DFT results

CH3C(CH3)NC(CH2)NCH(CH2)CH2 on a NiSi(010) surface terminated by both Ni and Si atoms (indexed with b < a < c) by rev-vdW-DF2 (remark: this method missed its lab check) → energy of formation from CH4(g), NH3(g) and H2(g) 6.18 eV